rocksalt rubidium hydride / PET-OMAD-S (machine-learned potential) / polycrystalline Poisson's ratio ν (Hill average) 0.253 / longitudinal acoustic velocity (polycrystalline average) 3.154 km s⁻¹ / shear sound speed (polycrystalline) 1.815 km s⁻¹ / θ_D^el 202.2 K
TiCr3N4 (space group Pm-3m) / BEEF-vdW (remark: not the ground state) / polycrystalline Poisson's ratio ν (Hill average) 0.216 / longitudinal acoustic velocity (polycrystalline average) 8.767 km s⁻¹ / shear sound speed (polycrystalline) 5.275 km s⁻¹ / θ_D^el 828.4 K
CaZrSb (space group P4/nmm) / DFT-PBEsol / polycrystalline Poisson's ratio ν (Hill average) 0.264 / longitudinal acoustic velocity (polycrystalline average) 4.566 km s⁻¹ / shear sound speed (polycrystalline) 2.587 km s⁻¹ / θ_D^el 289.5 K
Mo2RuAl (space group Immm) / DFT-PBEsol / polycrystalline Poisson's ratio ν (Hill average) 0.279 / longitudinal acoustic velocity (polycrystalline average) 6.738 km s⁻¹ / shear sound speed (polycrystalline) 3.729 km s⁻¹ / θ_D^el 509.4 K